Computed values

formula, space group, theory, dimensionless electron–phonon coupling (EPC) strength λ, share of the total EPC constant due to the three lowest-frequency phonon branches [%], superconducting critical temperature T_c [K], superconducting Tc from anisotropic theory [K], McMillan T_c [K], Tc (Allen-Dynes) [K]
tetragonal Zr8RhPd3, "P4/mmm, no. 123", r2SCAN, 0.50, 18, 0.89, 1.1, 1.0, 1.0